Calculated properties

compound, space group, case, theory, volume [Å³/atom]
In3AlAs2Sb2, Pmm2, +3% uniaxial strain along [010], r2SCAN meta-GGA, 30.6
In₂Al₂GaSb₄As, "Imm2, no. 44", -, DFT (PBEsol), 29.8
NaLuRuH₆, "F4̄3m, no. 216", -, r2SCAN meta-GGA, 9.1
PdAg₇, "Fm3̄m, no. 225", -, PET-OMAD-S (machine-learned potential), 16.3
NbW2MoSi8, Cmmm, -, PET-OMat-S (machine-learned potential), 13.9
MgZnSeS, "P1, no. 1", +2.4% biaxial strain parallel to (001), DFT-LDA, 22.1
wolframite-type GaTaO₄, -, +2.4% biaxial strain parallel to (001), MACE-MPA-0+D3(BJ) (machine-learned potential), 11.1
CdHgZn2S4, R3m, -, DFT-LDA, 21.5
CuBi2CrO6, C2/m, -, HISS, 11.9
Sr8BaLaZn2, I4/mmm, -, HSE06 hybrid DFT, 47.0
HfTiNbAu, "P4mm, no. 99", -, DFT (PBEsol), 17.8
Sc2TiPt3, Immm, -, DFT (PBEsol), 17.2